At the a search for hops corrected in HSE06 (with a learned potential, which alone relaxed some or all structures) level, LiNbO3-type MgTiO3 (R3c) shows an energy barrier for interstitial hydrogen migration in three dimensions with the HSE06 hybrid functional of 0.678 eV.
At the a search for hops corrected in HSE06 (with a learned potential, which alone relaxed some or all structures) level, Ca2Ge3O8 (C2/m) shows an energy barrier for interstitial hydrogen migration in three dimensions with the HSE06 hybrid functional of 1.041 eV.